Simulation summary

Formula & System & Theory & Remark & Result \\
\hline
interstitial H near the interface of Si3N4 on the polar faces of GaN & 5.4 Å into the GaN from interface 2, the N face, (000-1), of GaN against Si3N4, bonded to 1 Ga + 1 N at charge +1, bonded to 3 Ga at charge -1 & r2SCAN meta-GGA & one site in one model; one charge is only metastable; the H stays a proton, with its electrons on the stack's own atoms; the same calculation in HSE06 missed its lab check & +1/0 trap level above the GaN valence band edge 2.78 eV \\
near-interface Ga dangling bond with three N back-bonds at SiO₂ on both polar faces of GaN & distance from interface 1 0.6 Å, within GaN, (0001) Ga-face in contact with SiO₂ & r2SCAN meta-GGA & one site in one model; one charge is only metastable; the same calculation in HSE06 failed its lab check on Si and SiC & 0/-1 trap level above the GaN valence band edge 2.90 eV \\
V_O defect in the interface region of Al₂O₃ on GaN(0001) & a-Al₂O₃/GaN(0001̄) N-face, interface 2, 1.7 Å into the a-Al₂O₃, site bonded to 3 Al & r2SCAN meta-GGA & one site in one model; a metastable level in HSE06; the defect moves or rebonds away from this site; the same calculation in HSE06 missed its lab check & +1/0 trap level above the GaN valence band edge 1.28 eV \\
N vacancy with added H near the interface of pseudomorphic Al0.25Ga0.75N on GaN(0001) & distance from interface 1 1.6 Å, within GaN, (0001) Ga-face in contact with Al₀.₂₅Ga₀.₇₅N & r2SCAN meta-GGA & one site in one model; a metastable level in HSE06; its depth differs with its charge; the same calculation in HSE06 missed its lab check & +1/0 trap level above the GaN valence band edge 1.48 eV \\